Computed values

Q: What does PBEsol give for Na₃GaO₃ [No. 12]?
A: The mean distance between the Na site and its first-shell neighbors is 2.504 Å.

Q: What does PBEsol give for Na₄NiPdAs₄ [No. 12]?
A: The mean distance between the Na site and its first-shell neighbors is 3.299 Å.

Task: estimate the PBEsol result for ordered Cs₀.₅Na₁.₅Se₃ [No. 8].
Answer: mean distance between the Na site and its first-shell neighbors 3.270 Å